Simulation summary

thermal atomic layer deposition of Rh on the (111) face of rhodium from dicarbonyl(η5-ethylcyclopentadienyl)rhodium(I) and then N2O, doses: 10 Pa for 2 s then 100 Pa for 10 s, with 5 s purges by a mean-field microkinetic model on r2SCAN+rVV10//rev-vdW-DF2 (worse than guessing on published processes) (remark: this model missed its lab check; the model has no sink for the precursor's carbon, so any that stays limits growth; the slab's lower magnetic state isn't used; no growth of Rh, with solid C favoured; that may be false, as this functional puts deposition too far uphill; not yet steady) → net Rh deposition per ALD cycle at 200 °C 0.011 atoms/nm²
thermal ALD of RhSi on Si-terminated MnP-type RhSi(011) (axes b < a < c) from Rh(acac)(CO)2, then SiH4, doses: 10 Pa for 2 s then 100 Pa for 10 s, with 5 s purges, acac: acetylacetonate by a mean-field microkinetic model on RPBE//rev-vdW-DF2 (worse than guessing on published processes) (remark: this model missed its lab check; growth from the precursor alone may be false; the precursor already loosens a ligand as it lands; the model has no sink for the precursor's carbon, so any that stays limits growth; saturation is unsure, as dense layers rebuild the surface; self-limited growth, with solid SiO2 favoured) → net Rh deposition per ALD cycle at 300 °C 0.18 atoms/nm², net Si deposition per ALD cycle at 300 °C 0.24 atoms/nm², net Rh deposition per ALD cycle at 400 °C 3.2 atoms/nm², net Si deposition per ALD cycle at 400 °C 4.3 atoms/nm²